DFT-r2SCAN predicts that Au8Sn3 [C2/m] has a plasma frequency of 5.41 eV, a rms Fermi velocity of 9.03 ×10⁵ m/s, a resistivity times mean free path of 16.1 ×10⁻¹⁶ Ω m², a lowest plasma frequency of 4.51 eV, a highest plasma frequency of 6.56 eV and a resistivity times mean free path along best axis of 11.0 ×10⁻¹⁶ Ω m².